First-principles data

Gd3CuO6 [P-1] was studied in r2SCAN+U, under hydrostatic pressure, where its bulk modulus under hydrostatic pressure equals 130 GPa.

tetragonal copper magnesium cadmium oxide (Cu16MgCd7O32) [I-4] was studied in r2SCAN+U, under hydrostatic pressure, where its bulk modulus under hydrostatic pressure equals 143 GPa.